Calculated properties

At the r²SCAN+U level, CoGaNbO6 [P2/c] shows a formation energy per atom of -2.03 eV per atom.
At the r²SCAN+rVV10 level, NiBTe3 [C2/m] shows a cell volume per atom of 22.4 Å^3/atom.
At the r²SCAN+rVV10 level, Pt3P4 (platinum phosphide) [P1] shows a cell volume per atom of 15.7 Å^3/atom.
At the r²SCAN+DMFT at 600 K with J = 0.95 eV and a fixed double counting level, intermetallic MoMnRu6 [P-6m2] (j: 0.95, double counting: fixed, bands: r2scan, kelvin: 600) shows a smaller of the magnetic-ion shares of the valence and conduction band edge states in DMFT, taken as 0 when no gap exists or a wide band sets it of 0.00 %.
At the HSE06 level, TiSr2SiO6 [I4_1/amd] shows a calculated electronic band gap of 3.51 eV.
According to r²SCAN+rVV10, intermetallic NaCdBi [F-43m] has a mass density of 6.50 g/cm³, an E_hull (compound itself excluded from the hull) of 47 meV atom⁻¹, an E_coh per atom of 1.96 eV per atom and a DOS at E_F of 0.01 per eV per atom.
According to r²SCAN, the (-311) surface plane of Gd3Y13O24 (gadolinium yttrium oxide) [P1] has a surface energy of 1.07 J m-2.
According to r²SCAN, KNa2VO4 (potassium sodium vanadium oxide) [I-42m] has a cell volume per atom of 14.9 Å^3/atom.
According to r²SCAN, Ta2MoN5 (tantalum molybdenum nitride) [P2_1/c] has a magnetic moment per atom of 0.00 Bohr magnetons per atom.
According to r²SCAN+U, NaV(SO4)F2 [P21/c] has a cell volume per atom of 11.9 Å^3/atom.
According to r²SCAN+rVV10, Zn2SnSiN4 [I-4] has a calculated electronic band gap of 1.84 eV.
According to r²SCAN, Nb3C2N [P6_3/mmc] has a mass density of 7.82 g/cm³, an E_hull (compound itself excluded from the hull) of 72 meV atom⁻¹, an E_coh per atom of 7.36 eV per atom and a DOS at E_F of 0.41 per eV per atom.